Calculated properties

Si5H3Cl [P3], temperature: 300, doping: 20
functional: a relaxation time of 10 fs in r2SCAN
power factor S²σ at optimal electron doping at 300 K for a relaxation time of 10 fs: 37.2 μW/(cm K²)
(S²σ)_max for hole doping (CRTA, τ = 10 fs, T = 300 K): 10.7 μW/(cm K²)

GaGe2Te [R3m], temperature: 300, doping: 20
functional: a relaxation time of 10 fs in r2SCAN with spin-orbit coupling
power factor S²σ at optimal electron doping at 300 K for a relaxation time of 10 fs: 4.0 μW/(cm K²)
(S²σ)_max for hole doping (CRTA, τ = 10 fs, T = 300 K): 3.1 μW/(cm K²)

HgO [F-43m], temperature: 300, doping: 20
functional: a relaxation time of 10 fs in r2SCAN with spin-orbit coupling
power factor S²σ at optimal electron doping at 300 K for a relaxation time of 10 fs: 11.7 μW/(cm K²)
(S²σ)_max for hole doping (CRTA, τ = 10 fs, T = 300 K): 19.1 μW/(cm K²)